DFT results

Crystal  Symmetry  Theory  ΔE<sub>f</sub> [eV/atom]
IrCu<sub>3</sub>N  Pm-3m  revPBE  0.61